Q: What does r2SCAN meta-GGA give for interstitial H at the RhAl(110)/O-terminated α-quartz SiO2(0001) interface (one impurity atom per 1.25 nm², near-coincidence match of 10:6 surface cells, in-plane rotation 0°, misfit accommodated by straining SiO2 0.9% and -1.1%) (remark: not checked against measurements; an idealized interface, with no sites tried inside the SiO2; the partner has distorted)?
A: The segregation energy from an interstitial site in bulk RhAl (negative if bound) (most stable site) is -2.07 eV.

Q: What does RPBE give for interstitial O at the Σ3 (111)[1-10] symmetric tilt grain boundary in CsCl-type RhAl (one solute atom per 0.61 nm²) (remark: not checked against measurements)?
A: The segregation energy from an interstitial site in bulk RhAl (negative if bound) (most stable site) is -1.14 eV.